First-principles data

Q: What does r2SCAN+rVV10 with HSE06 band edges give for a MgSc₂S₄(110)/CuInS₂(110) junction?
A: The valence band offset (MgSc₂S₄ relative to CuInS₂) is -1.45 eV and the conduction band offset (MgSc₂S₄ relative to CuInS₂) is -0.0286 eV.

Q: What does r2SCAN+rVV10 with HSE06 band edges give for C2/m As2Te3(001) on Pnma Li3PO4(100)?
A: The valence band offset (As₂Te₃ relative to Li₃PO₄) is 2.79 eV and the conduction band offset (As₂Te₃ relative to Li₃PO₄) is -4.50 eV.

Task: estimate the r2SCAN+rVV10 result for the Al(100)/TmOI(001) interface.
Answer: smallest cross-interface atomic separation 3.82 angstrom and interfacial dipole energy 0.235 eV

Q: What does r2SCAN+rVV10 give for the MgGeAs₂(110)/GeS(100) interface?
A: The separation work is 0.343 J m-2, the smallest cross-interface atomic separation is 2.76 angstrom and the interfacial dipole energy is 0.0856 eV.

Task: estimate the r2SCAN+rVV10 with HSE06 band edges result for Fm-3m NaCl(100) on I4/mmm Sr3Ti2O7(001).
Answer: valence band offset (NaCl relative to Sr₃Ti₂O₇) -1.52 eV and conduction band offset (NaCl relative to Sr₃Ti₂O₇) 1.71 eV

Task: estimate the r2SCAN+rVV10 result for the CuMnAs(001)/LiAlSi(100) interface (remark: this method failed a lab check: work of separation).
Answer: separation work 2.96 J m-2

Q: What does r2SCAN+rVV10 give for the δ-NbN(100)/Y₅Si₃(101̄0) interface?
A: The separation work is 2.14 J m-2, the smallest cross-interface atomic separation is 2.29 angstrom and the contact potential difference Φ(NbN) − Φ(Y₅Si₃) is 0.294 eV.

Task: estimate the r2SCAN with HSE06 band edges result for an YAs contact to AlGaAs₂(001) (remark: this method failed a lab check: a barrier's change between two contacts on one III–V crystal; this method failed a lab check: a barrier's change between two nitrides or other such compounds on Si or Ge).
Answer: E_c − E_F at the interface 1.39 eV and E_F − E_v at the interface 0.352 eV

Task: estimate the r2SCAN+rVV10 result for the Al₄C₃(0001)/trigonal La₂O₃(0001) interface.
Answer: separation work 0.943 J m-2, smallest cross-interface atomic separation 1.89 angstrom and interfacial dipole energy 0.595 eV

Task: estimate the r2SCAN+rVV10 result for the tetragonal MoO₂(100)/TaRu(110) interface, coincidence cell 3.
Answer: separation work 3.22 J m-2, smallest cross-interface atomic separation 1.90 angstrom and contact potential difference Φ(MoO₂) − Φ(TaRu) 1.52 eV

Q: What does r2SCAN+rVV10 give for the Na₂HgO₂(001)/Ge(111) interface?
A: The separation work is 0.972 J m-2, the smallest cross-interface atomic separation is 1.74 angstrom and the interfacial dipole energy is -0.937 eV.

Task: estimate the a dielectric-dependent hybrid+SOC result for the LaSc₀.₅Al₀.₅O₃/Ba₀.₅Sr₀.₅Ti₀.₂₅Ge₀.₇₅O₃ interface grown on LaGaO₃(001) (remark: this method failed a lab check: barrier for electrons).
Answer: conduction band offset (Ba0.5Sr0.5Ti0.25Ge0.75O3 relative to LaSc0.5Al0.5O3) -2.73 eV